orthorhombic Pb3S2Se(001) (Immm, No. 71), 19.0 Å thick layer by PBEsol -> surface energy σ 0.5 J/m2
monoclinic Ga5PN2As2 (Cm, No. 8) by PBE -> mean separation ⟨d⟩ between nitrogen and its 4 closest neighbors 2.146 Å
cubic SiSn(110) (F-43m, No. 216), d_slab = 6.4 Å, hydrogen termination by PBE -> EA 3.4 eV
MnFeNi (I4mm), (110) surface, 3.4 Å film by r²SCAN+rVV10 -> DOS near EF (about ±0.2 eV) 0.555 states/eV per atom, spin polarization near the Fermi level -52.53 %, largest atomic spin magnetic moment 3.886 μ_B
tetragonal cadmium(II) oxide (P42/mmc, No. 131) by r²SCAN -> DOS near EF (about ±0.4 eV) 0.073 states/eV per atom
rhombohedral Ge3C (R3m, No. 160) by PET-OMat-S (machine-learned potential) -> mean atomic volume 18 A^3/atom
Au5Sb (R32), Pb substituting for Sb, 1 in 4 by PBE+D3(BJ) (remark: doubtful: it includes the strain energy of another functional's geometry) -> ΔE_sub -0.1 eV
monoclinic magnesium metasilicate(100) (C2/m, No. 12), 12.6 Å thick layer by HSE06@PBE -> calculated Eg (direct) 6.473 eV [observed: bulk MgSiO3 (enstatite, Pbca): band gap = 8.8 eV (300 K, normal-incidence specular reflectance)]
trigonal SnSi4C5 (P3m1, No. 156), neutral C-site vacancy (V_C) (site 4 of 5), cell size N_atoms = 30 by PBE+D3(BJ) (remark: doubtful) -> net spin magnetisation per cell 0.398 μ_B, largest atomic spin magnetic moment 0.082 μ_B
BaScGeSi, (010) film, about 8 Å thick (on the ordered crystal's own axes), with Al for the outermost Ge by revPBE -> DOS near EF (about ±0.2 eV) 0.850 states/eV per atom
trigonal Sn3GeSe8 (P-3m1, No. 164), freestanding sheet, 2-layer by HSE03 -> EA 5.5 eV
trigonal Na14Mn2O9 (P-3, No. 147), H substituting for O (H_O) (site 3 of 3), 1/9 substitution by PBEsol (remark: doubtful: the moment doesn't fit the electron count, so bands are partly filled on this k-mesh) -> net spin magnetisation per cell 9.886 μ_B, largest atomic spin magnetic moment 4.103 μ_B
α-bismuth triselenide, freestanding sheet, 3-layer by r²SCAN+D3(BJ) -> ionization energy 5.8 eV
Mg2ZnO3 (P-3m1), (10-10) surface, 10.3 Å film by rigid-ion Morse (force field) -> surface energy σ 2.8 J/m2
monoclinic LiSbSe2(010) (P21/m, No. 11), 11.5 Å thick layer by PET-OMat-S+D3(BJ) (machine-learned potential) (remark: doubtful) -> surface energy σ 0.4 J/m2
orthorhombic tantalum(V) nitride(001) (Cmcm, No. 63), 15.4 Å thick layer by RPBE -> EA 3.1 eV
trigonal MnSiSb2 (P3m1, No. 156) by PET-OMat-S (machine-learned potential) -> mean atomic volume 29 A^3/atom
monoclinic Ti6C5N (C2/m, No. 12), S substituting for C (S_C) (site 1 of 3), 1/15 substitution by SevenNet-0 (machine-learned potential) -> ΔE_sub -1.1 eV
ZrSnS4, freestanding sheet by HSE06 -> EA 6.1 eV
trigonal In2AlAs3(11-20) (P3m1, No. 156), 4.3 Å thick layer by LDA -> EA 3.9 eV
Cd4Te3S (P-43m) by PBEsol -> crystal density 5.669 g/cm3, avg. NN distance rNN 2.659 Å, lattice constant a 6.327 Å, mean separation ⟨d⟩ between tellurium and its 4 closest neighbors 2.798 Å, mean separation ⟨d⟩ between sulfur and its 4 closest neighbors 2.576 Å
tetragonal K2BrCl (P4/mmm, No. 123), neutral Cl-site vacancy (V_Cl), supercell size: 32 atoms, reference: pure elements by r²SCAN -> formation enthalpy 4.9 eV
cubic Be4Te3Se (P-43m, No. 215) by PW91 -> average ε∞ 7.154, directionally averaged long-wavelength refractive index 2.675, birefringence (ne − no) 0.000
rhombohedral RuCoAl2 (R-3m, No. 166), Sn substituting for Al (Sn_Al) (next to 2 Co and 6 Ru), 6.25% Sn doping by r²SCAN -> DOS near EF (about ±0.4 eV) 0.433 states/eV per atom